Simulation summary

crystal  symmetry  functional  Debye temperature (elastic) [K]
C6HfMoSi4  Pmm2  DFT (PBEsol)  538.7